At the r2SCAN+rVV10 level, Cl/Ru(10-10) with 13.1 Cl atoms nm⁻² adsorbed on the originally clean surface (in-plane supercell area: 0.92 nm2) (remark: a rebuilt layer, which a real surface needn't reach; from a provisional projection; r2SCAN+rVV10's magnetism here may be an artefact) shows a mean ICOHP of the intact back bonds to Ru before the modification (surface Ru bonded to 1 Cl of the added atoms) of -1.55 eV and a mean ICOHP of the intact back bonds to Ru after the modification (surface Ru bonded to 1 Cl of the added atoms) of -1.55 eV.